Calculated properties

| Crystal | Space group | Functional | Result |
|---|---|---|---|
| BiTe2O5Cl | P4/mmm | r²SCAN+rVV10 | calculated density 7.40 g/cm^3; energy relative to competing phases 145 meV/atom; crystal binding energy relative to isolated atoms 3.67 eV atom⁻¹ |
| Na2Nb2Si3O12 | P2_13 | DFT (r2SCAN) | calculated density 3.24 g/cm^3; crystal binding energy relative to isolated atoms 6.15 eV atom⁻¹ |
| trirutile-type Li2MoF6 | P42/mnm | r²SCAN+U | calculated density 3.74 g/cm^3; energy relative to competing phases -41 meV/atom |
| NaPa3O8 | Cmmm | r²SCAN+rVV10 | cell volume per atom 13.1 Å³ per atom |
| BaIF | Pnma | DFT (r2SCAN) | total magnetic moment per atom 0.00 Bohr magnetons per atom |
| Sr3Sc2O5I2 | Cmcm | r²SCAN+rVV10 | conduction-band effective mass 0.88 m_0 |
| La7Sn2Sb5 | I4/mmm | PBEsol, at 300 K with vibrations | PBEsol volume at room temperature including vibrational effects 33.90 Å³ per atom |
| CdIBr | Pmmn | DFT (r2SCAN) | high-frequency dielectric constant 4.32 |
| Nb2Te | P4/nmm | r²SCAN+rVV10 | total magnetic moment per atom 0.00 Bohr magnetons per atom |
| Zr2CSb | P6_3/mmc | a learned potential, quasi-harmonic to first order, on a structure that the potential relaxed and DFT didn't | average linear thermal expansion coefficient at room temperature (machine-learning potential) 7.2 ×10⁻⁶ K⁻¹; linear thermal expansivity α averaged over 300–1000 K with a machine-learned force field 7.9 ×10⁻⁶ K⁻¹; Grüneisen parameter γ at room temperature (MLIP) 1.60; thermal pressure coefficient αK_T at room temperature (MLIP) 3.22 MPa/K; a-axis CTE at room temperature (MLIP) 5.8 ×10⁻⁶ K⁻¹; linear thermal expansion coefficient along the b axis at room temperature from a machine-learned potential 5.8 ×10⁻⁶ K⁻¹ |
| PaRuSn | P-62m | DFT (r2SCAN) | current spin polarization P (majority minus minority) 0.0 %; lowest plasma frequency ω_p along any direction 1.49 eV; ω_p (maximum over directions) 2.27 eV; resistivity–mean free path product 48.0 10⁻¹⁶ Ω m²; ρλ along the best axis 31.4 10⁻¹⁶ Ω m²; ρλ along the worst axis 65.3 10⁻¹⁶ Ω m² |
| BiInTe | R-3m | r²SCAN+rVV10 | E_form -0.26 eV atom⁻¹ |